With DFT (PBE), we obtain for PtNiSiGe [P4mm] (remark: doubtful: it includes the strain energy of another functional's geometry) a formation energy referenced to the P4mm phases of PtNiSi<sub>2</sub> and PtNiGe<sub>2</sub> of 15.03 meV/atom.